Calculated properties

ordered Ta0.25Nb0.75B in Pm-3m, #221; MS-PBEl; volume 12.1 Å³ per atom